Simulation summary

Within r2SCAN with HSE06 band edges, the point defect Ge_Cu in wurtzite-stannite Cu₂CdGeS₄ (Pmn2₁) (in the growth limit that most favours this defect) (remark: further charges may be stable) is found to have a defect formation energy of the +3 charge state for EF at the valence band edge of 0.76 eV, a defect formation energy of the +2 charge state for EF at the valence band edge of 0.71 eV, a defect formation energy of the +1 charge state for EF at the valence band edge of 0.78 eV and a defect formation energy of the 0 charge state for EF at the valence band edge of 2.43 eV.

Within r2SCAN with HSE06 band edges, the point defect Oᵢ in LiScO₂ (I4₁/amd) (in the growth limit that most favours this defect) (remark: further charges may be stable) is found to have a defect formation energy of the +2 charge state for EF at the valence band edge of 1.17 eV, a defect formation energy of the +1 charge state for EF at the valence band edge of 1.61 eV, a defect formation energy of the 0 charge state for EF at the valence band edge of 2.50 eV, a defect formation energy of the -1 charge state for EF at the valence band edge of 5.87 eV and a defect formation energy of the -2 charge state for EF at the valence band edge of 9.06 eV.

Within r2SCAN+rVV10 with HSE06 band edges, the point defect Te_Se in Cd₂ZnTe₂Se (Cmc2₁) (in the growth limit that most favours this defect) is found to have a defect formation energy of the 0 charge state for EF at the valence band edge of -0.07 eV.

The point defect Liᵢ in B1 BaS (in the growth limit that most favours this defect) was studied in r2SCAN+rVV10 with HSE06 band edges, where its defect formation energy of the +1 charge state for EF at the valence band edge equals -2.24 eV and its defect formation energy of the 0 charge state for EF at the valence band edge equals 0.84 eV.